Computed values

Q: What does PET-MAD-S 1.6 (machine-learned potential) give for CdHg2ZnTeS3 (Amm2) (remark: without LO-TO splitting)?
A: The ω_max(Γ) is 284 cm^-1.

Q: What does rVV10 give for Al4S4SeTe (Cm) (-3% (100) biaxial strain) (remark: without LO-TO splitting)?
A: The ω_max(Γ) is 494 cm^-1.

Q: What does PET-MAD-S 1.6 (machine-learned potential) give for AlRuW (I4mm) (remark: without LO-TO splitting)?
A: The ω_max(Γ) is 330 cm^-1.

Task: estimate the GGA-PBEsol result for O7Pb2Sb2 (C2/m) (fixed Ca2Sb2O7 cell) (remark: without LO-TO splitting).
Answer: ω_max(Γ) 861 cm^-1

Q: What does r²SCAN give for LiPdRhZn (F-43m) (remark: without LO-TO splitting)?
A: The ω_max(Γ) is 410 cm^-1.

Task: estimate the SG4 result for Ag2CdGeSeTe3 (Cm) (+2% uniaxial strain along [100]) (remark: without LO-TO splitting).
Answer: ω_max(Γ) 237 cm^-1

Q: What does r²SCAN+rVV10 give for HgCN2 (P21/c) (-2.4% uniaxial strain along [001]) (remark: without LO-TO splitting)?
A: The ω_max(Γ) is 2105 cm^-1.

Q: What does rev-vdW-DF2 give for Bi2S2Se (R-3m) (remark: without LO-TO splitting)?
A: The ω_max(Γ) is 245 cm^-1.

Q: What does r²SCAN+rVV10 give for MnGe2SeTe2 (P3m1) (remark: not the ground state; without LO-TO splitting)?
A: The ω_max(Γ) is 180 cm^-1.

Q: What does CHGNet 0.3.0 (machine-learned potential) give for Ni4W (I4/m) (-1% uniaxial strain parallel to [100]) (remark: without LO-TO splitting)?
A: The ω_max(Γ) is 218 cm^-1.

Q: What does r²SCAN give for BaBi2O6Pd (R3) (remark: without LO-TO splitting)?
A: The ω_max(Γ) is 640 cm^-1.

Task: estimate the PET-OMAD-S (machine-learned potential) result for Ir3Li3Si2SnTi3 (Imm2) (remark: without LO-TO splitting).
Answer: ω_max(Γ) 478 cm^-1

Task: estimate the rVV10 result for HfSeTe (P3m1) (+2% (0001) biaxial strain) (remark: without LO-TO splitting).
Answer: ω_max(Γ) 183 cm^-1

Task: estimate the r²SCAN+D3(BJ) result for CuScSe2 (Pmm2) (at 0.5 GPa) (remark: without LO-TO splitting).
Answer: ω_max(Γ) 307 cm^-1

Task: estimate the r²SCAN+D3(BJ) result for Se2Te4Ti3 (P-3m1) (remark: without LO-TO splitting).
Answer: ω_max(Γ) 295 cm^-1

Q: What does GGA-PBEsol give for Cu2MgSn2 (C2/m) (remark: without LO-TO splitting)?
A: The ω_max(Γ) is 219 cm^-1.

Q: What does MACE-MPA-0 (machine-learned potential) give for BeHgMgTe3 (Imm2) (remark: without LO-TO splitting)?
A: The ω_max(Γ) is 456 cm^-1.

Q: What does r²SCAN give for C4MoSi2Ti (P3m1) (at 16 GPa) (remark: without LO-TO splitting)?
A: The ω_max(Γ) is 850 cm^-1.

Task: estimate the GGA-PBEsol result for TaRh2 (Cmcm) (-3.6% biaxial strain in the (010) plane, other dimensions held) (remark: without LO-TO splitting).
Answer: ω_max(Γ) 268 cm^-1

Task: estimate the BEEF-vdW result for Ge2W (I4/mmm) (remark: without LO-TO splitting).
Answer: ω_max(Γ) 260 cm^-1

Q: What does PET-OMAD-S (machine-learned potential) give for Ge4S3Se2Sr (Immm) (remark: without LO-TO splitting)?
A: The ω_max(Γ) is 311 cm^-1.

Task: estimate the PET-MAD-S 1.6 (machine-learned potential) result for ordered PbGe0.25Sn0.75 (Cmm2) (+2.4% uniaxial strain parallel to [001]) (remark: without LO-TO splitting).
Answer: ω_max(Γ) 198 cm^-1

Task: estimate the HISS+SOC result for MgZr3 (P-6m2) (remark: without LO-TO splitting).
Answer: ω_max(Γ) 231 cm^-1

Q: What does PET-OMat-S (machine-learned potential) give for AgAuGa4In2La2 (C2) (+1.6% (001) biaxial strain, out-of-plane dimension fixed) (remark: without LO-TO splitting)?
A: The ω_max(Γ) is 205 cm^-1.

Q: What does PET-OMat-S (machine-learned potential) give for InMn2P2 (Cmmm) (fixed Mn2InB2 cell) (remark: without LO-TO splitting)?
A: The ω_max(Γ) is 589 cm^-1.

Task: estimate the r²SCAN result for HfNbCu (P4/nmm) (remark: without LO-TO splitting).
Answer: ω_max(Γ) 226 cm^-1

Q: What does GGA-PBEsol give for GeInTi6 (P-6m2) (remark: without LO-TO splitting)?
A: The ω_max(Γ) is 277 cm^-1.

Task: estimate the GGA-PBEsol result for CuNiTe (F-43m) (at 5 GPa) (remark: without LO-TO splitting).
Answer: ω_max(Γ) 244 cm^-1

Task: estimate the r²SCAN result for Ag5Pt (Cmmm) (remark: without LO-TO splitting).
Answer: ω_max(Γ) 172 cm^-1

Task: estimate the SG4 result for beta-PtO2 (Pnnm) (-1.5% uniaxial strain along [001]) (remark: without LO-TO splitting).
Answer: ω_max(Γ) 710 cm^-1
Experimentally, unstrained PtO2 (α, P-3m1) has a highest zone-centre phonon of 560 cm⁻¹ (Eg, highest of Raman-active modes only, Raman scattering).

Q: What does PET-MAD-S 1.6 (machine-learned potential) give for BiF6Ga (R-3) (remark: without LO-TO splitting)?
A: The ω_max(Γ) is 567 cm^-1.

Task: estimate the GGA-PBEsol result for C16 NiZr2 (I4/mcm) (+0.75% uniaxial strain parallel to [110]) (remark: without LO-TO splitting).
Answer: ω_max(Γ) 227 cm^-1